First-principles data

| formula | symmetry | case | theory | remark | work function Φ [eV] |
|---|---|---|---|---|---|
| SrPtAl2Si | I4mm | (100) surface, 10.5 Å film | HSE06 | - | 3.9 |
| Cs₂TlMnCl₆ | Fm-3m | (110) slab, 11.2 Å thick film | HSE06 | - | 5.9 |
| La₅Ga₄Al | P4/mmm | (110) slab, 10.5 Å thick film | HISS | - | 2.8 |
| Hf₂ZrN | Pnna | (110) slab, 9.4 Å thick film | PBEsol | - | 3.3 |
| Sb₃Te₂Se₂ | C2/m | (010) slab, 10.7 Å thick film | PBEsol | doubtful | 4.4 |
| MgRu₂Al₃ | P4/mmm | (110) slab, 8.7 Å thick film | r2SCAN+D3(BJ)-ATM+SOC | - | 4.4 |
| NbAuAl | I4mm | (110) slab, 8.4 Å thick film | LDA | - | 4.5 |
| HfGe₂BiO₈ | - | (100)-oriented slab, approx. thickness 10 Å, S instead of the outermost O | PBEsol | - | 6.2 |